Simulation summary

aluminum nitride, Sr dopant on an Al site, charge +2, spin 3/2, about Cs symmetry, nucleus: N with 4 Al at 1.85 to 1.91 Å, 2.78 Å from the atom with the most spin, mean of 2 alike / r2SCAN on HSE06 geometries (remark: the ground state is unsure) / net unpaired spin inside the atomic Voronoi polyhedron 0.066 electrons
gas-phase oxidative addition WCp2 + HBr → WHCp2Br / r2SCAN-D4//ωB97X-D3(BJ) (remark: the same calculation in ωB97M-V missed its lab check on activation energies; strong spin-orbit coupling is left out) / ΔH‡ (298 K, singlet path, vs. separated reactants) 20.4 kJ/mol
GaF₃(01-12) (6-fold coordinated site), reaction Ga* + 3 F* + HCOOH(g) → Ga vacancy + GaF2(HCOO)(g) + HF(g) at a top Ga atom (originally bonded to 6 F), 2.01 nm^2 surface supercell / ωB97M-V//r2SCAN+rVV10 (remark: r2SCAN+rVV10 missed its lab check on which materials etch) / overall reaction energy per atom removed 3.94 eV
gas-phase ion-pair formation e⁻ + La(NH2)(OiPr)2 → La(NH2)(OiPr)⁺ + OiPr⁻ + e⁻ / B2GP-PLYP-D3(BJ)//ωB97X-D3(BJ) (remark: not checked against measurements) / 0 K thermochemical threshold energy 7.77 eV
hydroxyl-covered α-Al₂O₃(0001) surface bearing 15.3 bridging OH groups nm⁻², reaction O-H* + O-GaMe2* → (O)2GaMe* + CH4 (later ligand exchange; following O-H* + GaMe3 → O-GaMe2* + CH4; the grafted Ga is bonded to one O and one OH of the surface), periodic surface cell, 1.37 nm² / HSE06-D3(BJ)//r2SCAN+rVV10 (remark: not checked against measurements) / reaction energy to separated products at the most favorable site found -0.80 eV
first intermediate in the aqueous cleavage of the Ge-Ge bond of Ge(OH)F2-GeH3 (a cluster model of germanium) by F⁻, 3 further explicit waters, etchant at 1 mol/L, associative path; at this point: adduct / B3LYP-D4/C-PCM / Ge–Ge distance to the leaving group 2.458 Å
gas-phase dissociative electron attachment e⁻ + NbF4(NEtMe) → NbF4⁻ + NEtMe / PBE0-D3(BJ)//ωB97X-D3(BJ) (remark: not checked against measurements) / 0 K thermochemical threshold energy 1.60 eV
Si-doped AlP (F-43m, 7.6×10²⁰ cm⁻³, 3.12% of Al sites substituted), neutral dopants in a periodic supercell, undoped r2SCAN lattice parameters, without SOC / LAK on r2SCAN geometries (remark: not checked against measurements) / EF relative to the CB edge (undoped host, rigid bands, equal number of added electrons) 0.324 eV / DOS(EF) of the pristine host under equivalent rigid-band electron doping 4.1e+21 per eV per cm³
gaseous InH2(NiPr2), name: (diisopropylamido)dihydridoindium / binary-encounter-Bethe (BEB) theory on G0W0 levels//ωB97X-D3(BJ) (remark: not checked against measurements) / rate coefficient for ionization by electron impact (Maxwell–Boltzmann distribution, k_BT_e = 2 eV) 7.9e-16 m³/s / rate coefficient for ionization by electron impact (Maxwell–Boltzmann distribution, k_BT_e = 3 eV) 5.7e-15 m³/s / rate coefficient for ionization by electron impact (Maxwell–Boltzmann distribution, k_BT_e = 5 eV) 3.5e-14 m³/s / rate coefficient for ionization by electron impact (Maxwell–Boltzmann distribution, k_BT_e = 10 eV) 1.8e-13 m³/s
amorphous In-Ga-Zn-O (In:Ga:Zn = 3:2:1), O atom (bonded to 2 In and 1 Ga; 2.87 Å from the defect) at an O vacancy holding two H (charge 0; as two H on metals; the missing O was bonded to 2 In, 1 Ga and 1 Zn; nearest metals Zn at 1.7 Å, Ga at 2.0 Å, In at 2.8 Å, In at 2.8 Å and In at 3.2 Å) / LAK on r2SCAN geometries (remark: such values missed their lab check; a learned potential made the glass; includes a lasting rearrangement of the glass) / ¹⁷O quadrupolar coupling constant C_Q 3.50 MHz
the reaction CHCHCCHC* → CHCHCCC* + H* on Co/Si-terminated CoSi2(110) / harmonic transition-state theory on optB88-vdW//rev-vdW-DF2 (remark: the same calculation in rev-vdW-DF2 missed its lab check on barriers) / log10 of the forward rate coefficient in s⁻¹ at 200 °C 2.4 / log10 of the forward rate coefficient in s⁻¹ at 300 °C 4.3 / log10 of the forward rate coefficient in s⁻¹ at 400 °C 5.6 / log10 of the reverse rate constant in s⁻¹ at 300 °C, per site at unit coverages 7.8
monoclinic HfO2 (P21/c), Si on Hf's site next to interstitial Cu, charge 0, spin 1/2, about C1 symmetry / DFT-HSE06 / N↑ − N↓ summed over all Cu atoms 0.39 electrons / N↑ − N↓ summed over all Hf atoms 0.03 electrons / N↑ − N↓ summed over all O atoms 0.30 electrons / N↑ − N↓ summed over all Si atoms 0.29 electrons
CuCl₂ surface with (001) orientation, reaction Cu(dmpe)* + 2 Cl* → Cu vacancy + CuCl2(dmpe)(g) (dmpe = 1,2-bis(dimethylphosphino)ethane) at a top Cu atom (originally bonded to 4 Cl), 1.67 nm^2 surface supercell / r2SCAN+rVV10 (remark: not checked against measurements; a lower magnetic state may exist; a state may be metastable) / desorption energy of the etching product 2.84 eV
distorted form of the adsorbate-free c-TaN(100) surface, surface Ta atom (bonded to 5 N, and to Sn of the adsorbate; 0.6 Å below the adsorbate-free surface's top heavy atom) beside reacted SnCl4 (split into Cl2Sn (on Ta) and 2 × Cl (on Ta)), coverage 0.65 × 10¹⁴ cm⁻² / r2SCAN ΔSCF on r2SCAN+rVV10 geometries (remark: its lab check passed, but had no case like this; the thin slab distorts; the surface is metastable, as it has a lower form; the slab is probably too thin, so it may be 0.4 eV off; other products may be lower) / Ta 4f7/2 CLS relative to the substrate component -0.55 eV / Ta 4f7/2 BE shift from the substrate line (initial-state part only) -0.68 eV / relaxation contribution to the Ta 4f7/2 chemical shift with respect to the substrate peak 0.13 eV
YF₃ surface with (010) orientation, reaction Y(HCOO)2* + F* → Y vacancy + YF(HCOO)2(g) at a top Y atom (originally bonded to 8 F), 1.66 nm^2 surface supercell / r2SCAN+rVV10 (remark: not checked against measurements) / desorption energy of the etching product 6.31 eV
CC(O)CCO* fragmentation step giving CC(C)O* + CO* on an Ir(100) slab / harmonic transition-state theory on optB88-vdW//rev-vdW-DF2 (remark: the same calculation in rev-vdW-DF2 missed its lab check on barriers) / log10 of the forward rate coefficient in s⁻¹ at 200 °C 9.2 / log10 of the forward rate coefficient in s⁻¹ at 300 °C 9.9 / log10 of the forward rate coefficient in s⁻¹ at 400 °C 10.4 / log10 of the reverse rate constant in s⁻¹ at 300 °C, per site at unit coverages 2.5
NH₂/NH-terminated β-Si₃N₄(0001) (6.0 NH₂ nm⁻², 6.0 NH nm⁻²), band of the N-H stretch of hydrogen-bonded NH bonded to two Si (the lower in wavenumber of 2 such; one mode per cell) at the reacting site after the step N-H* + SiHCl3 → N-SiHCl2* + HCl, supercell cross-section 1.5 nm² / DFT-PBEsol (remark: such values missed their lab check in r2SCAN+rVV10; the product may have lower forms) / harmonic normal-mode frequency 2958 1/cm
c-boron nitride, C dopant on a B site, spin magnetic moments of 0 and 1 μB in charge states +1 and 0, respectively / DD-r2SCAN + one-dimensional multiphonon theory with HSE06 coupling (remark: one charge is never the lowest (negative U); from an extrapolated curve; other routes probably dominate; such values missed their lab check badly, and real capture can be far faster) / electron capture cross section by direct multiphonon emission at 300 K for the defect in charge state +1 3.6e-15 cm²
interstitial O near the interface of ZrO₂/SiO₂ on Si(001), 0.2 Å into the amorphous SiO2 from interface 3, the second interface of SiO2 with ZrO2, bonded to 1 O + 2 Zr at charge 0, bonded to 2 Zr at charge -2 / TASK (remark: one site in one model; the defect moves or rebonds away from this site; not converged with the cell's size; its depth differs with its charge; the same calculation in HSE06 missed its lab check) / effective correlation energy U_eff at charge state -1 -0.30 eV
gas-phase abstraction Sc(Me-amd)Cp2 + H → Sc(CH3NC(CH3)NCH2)Cp2 + H2, Me-amd: N,N'-dimethylacetamidinate / ωB97X-D3(BJ) / 298 K reaction entropy at 1 bar 8.3 J/(mol K) / zero-point energy difference (products minus reactants) -8.4 kJ/mol
Zr(CH₃)Cl₃ adsorbed on Al-terminated D023-ZrAl₃(110) / rev-vdW-DF2 / net atoms-in-molecules (AIM) charge of the adsorbate -1.52 e / adsorption-induced work function change at a coverage of one adsorbate per 1.47 nm² 0.01 eV / maximum harmonic vibrational wavenumber of the adsorbate 3004 1/cm
Si(NH₂)₃-NH₂ + H₃PO₄ reaction in water (Si–N bond breaking, silicon nitride cluster model), no further explicit waters, etchant at 1 mol/L, associative path / B3LYP-D4/C-PCM (remark: this method missed its lab check; ωB97M-V's Si-N barriers are far below those from measured etch rates) / Gibbs energy change at 25 °C on going from the structure at the foot of the ωB97M-V barrier to the one at its top 28.2 kJ/mol
Y substituting for Hf at the 180° domain wall on (010) in ferroelectric orthorhombic (Pca2_1) Hf₀.₅Zr₀.₅O₂, tetragonal pattern maintained, polar layers aligned, layer-by-layer cation ordering along c, -2% biaxial strain orthogonal to the polar axis, defect charge q = -1, located at (0, 0, 0) of the non-polar parent cell, one defect per 53 Å² of wall / r2SCAN on r2SCAN+rVV10 geometries (remark: not checked against measurements; uncorrected for its images' field, which can attract the wall) / absolute difference in defect energy between the two domains 0.018 eV
Ge(111), with one H on each top Ge atom, etch step (*Ge)GeF3 + HF(g) + H2O(g) → *GeH + GeF4(g) + H2O(g) (HF breaking the last Ge-Ge back bond, with H2O as the proton's relay; once the site has reacted with 2 HF), 1.25 nm² cell / HSE06-D3(BJ)//r2SCAN+rVV10 with a ωB97M-V cluster correction (remark: r2SCAN+rVV10 missed its lab check on barriers; a barrierless path may exist; a lower path may exist; other bonds change too) / activation energy from the adsorbed state 2.33 eV / energy of the transition state with respect to the infinitely separated reactants 1.45 eV